Calculated properties

Sc4PSe3 (space group I4/mmm, no. 139) | BEEF-vdW | volume per atom 20.4 A^3/atom
ordered Mg0.25Cd0.625Zn0.125O (space group P4mm, no. 99) | rev-vdW-DF2 | volume per atom 14.0 A^3/atom
Al2Sr6O (space group Fm-3m, no. 225) | r2SCAN+rVV10 | volume per atom 32.6 A^3/atom
ScGa2B3N6 (space group P-62m, no. 189) | HSE06+D3 | volume per atom 14.0 A^3/atom